With AM05, we obtain for Sr2ZrHfO6 [Amm2] (remark: doubtful: the result may have an error that comes from the set-up or the analysis) a CBM effective mass of 0.61 m_0.
With DFT-r2SCAN, we obtain for NbInSr₂O₆ [Fm3̄m] (remark: doubtful) a CBM effective mass of 2.63 m_0.
With RPBE, we obtain for YGaAl2N4 [P-42m] (+3.6% shear strain between [110] and [001]) a CBM effective mass of 0.24 m_0.
Calculations on ordered W₀.₅Mo₀.₅SSe [P6̄m2] with PBE+D3(BJ) yield a CBM effective mass of 0.50 m_0.